Simulation summary

When the reaction O-H* + Hf(OiPr)4 → O-Hf(OiPr)3* + iPrOH (Hf(OiPr)4 = tetraisopropoxohafnium) at a full inhibitor layer of (dimethylamino)trimethylsilane (bound by SiMe3(NMe2) + H* → SiC3H9* + C2H7N; 2.8 per nm²), less one molecule per cell, on amorphous SiO2 with 4.1 OH/nm² (1.45 nm² cell, gas at 10 Pa) is calculated with transition-state theory on ωB97M-V//r²SCAN+rVV10 (remark: not checked against measurements; crowded by its periodic images; from a constrained structure, not a true saddle; one patch of a glass that a learned potential made; the slab has a lower form; with estimated vibrations), the log10 of the net rate per site in s⁻¹, ignoring competing reactions (150 °C) is 4.1, the log10 of the net rate per site in s⁻¹, ignoring competing reactions (250 °C) is 3.1 and the log10 of the net rate per site in s⁻¹, ignoring competing reactions (350 °C) is 1.9.
When O_i in a-In-Zn-O (In:Zn = 1:3) (at a site where it rests at charge 0 as a peroxide ion, with O bonded to Zn at 1.98 Å, In at 2.13 Å, and O bonded to Zn at 1.95 Å, Zn at 2.16 Å, Zn at 2.19 Å) is calculated with r²SCAN (remark: a learned potential made the glass; not checked against measurements, and a related check on crystals missed; a single hole may be bound too weakly; one site in one model), the transition level below conduction band (0/-1) is 0.75 eV, the transition level below conduction band (-1/-2) is 0.51 eV, the transition level above valence band (0/-1) is 0.19 eV and the transition level above valence band (-1/-2) is 0.44 eV.
When NO/Ir(211) is calculated with RPBE//rev-vdW-DF2 (remark: the same calculation in rev-vdW-DF2 missed its lab check on binding energies), the harmonic free energy of adsorption at 10 Pa (200 °C) is -1.33 eV, the harmonic free energy of adsorption at 10 Pa (300 °C) is -1.09 eV and the harmonic free energy of adsorption at 10 Pa (400 °C) is -0.86 eV.
When gaseous HfCl(OH)3 (name: chlorotrihydroxohafnium) is calculated with PBE0-D3(BJ)//ωB97X-D3(BJ) (remark: not checked against measurements), the vertical ionization energy is 10.74 eV and the adiabatic ionization energy is 10.42 eV.
When an O vacancy (charge +1; the missing O was bonded to 2 Ga; nearest metals Ga at 1.9 Å, Ga at 2.9 Å, Ga at 3.1 Å, Ga at 3.4 Å and Ga at 3.5 Å) in a-Ga2O3 is calculated with LAK on r²SCAN geometries (remark: not checked against measurements; a learned potential made the glass; this form is never the stable one in HSE06), the standard deviation of the whole ESR pattern from In, Ga and H hyperfine splittings is 194.9 mT, the standard deviation of the whole ESR pattern from In, Ga and H hyperfine splittings (without the nucleus that adds most) is 1.9 mT and the participation ratio of the spin (as a share of a cell of about 180 atoms) is 0.016.
When the reaction Zr(NMe2)4 → C8H23N4Zr* + H* (by C-H scission; Zr(NMe2)4 = tetrakis(dimethylamido)zirconium) at a full inhibitor layer of acetic acid (bound by AcOH → C2H3O2* + ½ H2; 6.7 per nm²), less one molecule per cell, on bare Cu(111) (1.48 nm² cell) is calculated with r²SCAN+rVV10 (remark: an unconfirmed saddle; the inhibitors move aside, over an unknown barrier), the Bader charge of the reacting Cu atom at the transition state is 0.05 e, the Bader charge of the reacting C atom at the transition state is 0.54 e and the Bader charge of the reacting H atom at the transition state is -0.17 e.
When the gas-phase ion-pair formation e⁻ + GaMe3(OMe2) → GaMe3⁻ + Me2O⁺ + e⁻ is calculated with PBE0-D3(BJ)//ωB97X-D3(BJ) (remark: not checked against measurements), the thermochemical threshold energy at 0 K is 10.19 eV.
We ran binary-encounter-Bethe (BEB) theory on Hartree-Fock orbitals with an ωB97M-V threshold on gaseous VOF2 (name: difluorooxovanadium) (remark: not checked against measurements; its ionization threshold is unsure; Hartree-Fock's electronic state may differ from DFT's) and found that its total electron-impact ionization cross section at 12 eV is 0.0240 Å², its total electron-impact ionization cross section at 15 eV is 0.0962 Å², its total electron-impact ionization cross section at 20 eV is 0.734 Å², its total electron-impact ionization cross section at 30 eV is 2.52 Å², its total electron-impact ionization cross section at 50 eV is 4.46 Å² and its total electron-impact ionization cross section at 70 eV is 5.33 Å².
When the surface reaction AlCl(ads) + H(ads) → Al(ads) + HCl(ads) on Al/Co-terminated CoAl(110) is calculated with RPBE//rev-vdW-DF2 (remark: this method puts whole depositions too far uphill), the reaction energy (each species adsorbed separately) is 2.55 eV.
We ran harmonic transition-state theory on RPBE//rev-vdW-DF2 on chlorine loss from adsorbed SiClF2 (SiClF2* → SiF2* + Cl*) on the Si/Ti-terminated C54-TiSi2(131) slab with bulk axes a < b < c and found that its log10 of the forward rate constant in s⁻¹ (200 °C) is 12.2, its log10 of the forward rate constant in s⁻¹ (300 °C) is 12.2, its log10 of the forward rate constant in s⁻¹ (400 °C) is 12.2 and its log10 of the backward rate constant in s⁻¹ (300 °C, per site at unit coverages) is 6.5.
We ran GGA-PBEsol on Al at the Σ3 (111)[1-10] symmetric tilt grain boundary in bcc Mo (one solute atom per 0.69 nm²) (remark: the same calculation in r2SCAN missed its lab check) and found that its segregation energy from a substitutional site in bulk Mo (negative if bound) (most stable site) is -0.13 eV.
When layered hexagonal (held flat) GaN with Zn on 16.7% of the cation sites and Nb on 8.33% of the cation sites (stress-free, one quasi-random Ga36Zn8Nb4N48 cell) is calculated with r²SCAN (remark: not checked against measurements), the lattice constant a is 3.345 Å and the lattice constant c is 4.716 Å.